{"formula": "shorted FeCAP made of (001)-oriented Pca21 Hf0.5Zr0.5O2 and (111)-oriented, titanium-terminated TiN electrodes", "case": "8 cation planes thick, ordered alloy, rock-salt TiN strained to fit the film, single domain, polarization counted from cubic fluorite, with Ge in place of all the outermost cations at its top interface, polarized away from the top interface, planes counted from the interface that the polarization points away from", "xc": "r2SCAN+rVV10", "remark": "not checked against measurements; an interface reacted; the film became distorted at an interface", "mean cation Bader charge in cation plane 7 [e]": 2.55, "mean cation Bader charge in cation plane 8 [e]": 2.02}
{"formula": "TiN/Al0.67Sc0.33N/TiN stack in short circuit ((0001)-oriented wurtzite film, Ti-terminated (111) electrodes)", "case": "8 cation planes thick, ordered alloy with zigzag chains of the rarer cation, rock-salt TiN strained to fit the film, abrupt single-domain model, with Al in place of all the outermost cations at its top interface, polarized toward the top interface, planes counted from the interface that the polarization points away from", "xc": "r2SCAN+rVV10", "remark": "not checked against measurements; the electrode is strained by up to 5.6%", "mean cation Bader charge in cation plane 7 [e]": 2.22, "mean cation Bader charge in cation plane 8 [e]": 1.79}
{"formula": "a shorted capacitor of polar (Pca21) ZrO2 (001) between RuAl(110) electrodes", "case": "8 cation planes thick, CsCl-type RuAl strained to fit the film, abrupt single-domain model, polarization counted from cubic fluorite, polarized from bottom to top, with one O moved from the film's outermost layer into the electrode at the bottom interface, one per 80 Å², neutral cell, planes counted from the interface that the polarization points away from", "xc": "r2SCAN+rVV10", "remark": "not checked against measurements", "mean cation Bader charge in cation plane 7 [e]": 2.68, "mean cation Bader charge in cation plane 8 [e]": 2.35}
{"formula": "a shorted capacitor of polar (Pca21) Hf0.5Zr0.5O2 (001) between W(110) electrodes", "case": "8 cation planes thick, ordered alloy, bcc W strained to fit the film, single domain, polarization counted from cubic fluorite, with Ge in place of all the outermost cations at its top interface, polarized away from the top interface, planes counted from the interface that the polarization points away from", "xc": "r2SCAN+rVV10", "remark": "not checked against measurements; an interface reacted", "mean cation Bader charge in cation plane 7 [e]": 2.67, "mean cation Bader charge in cation plane 8 [e]": 2.32}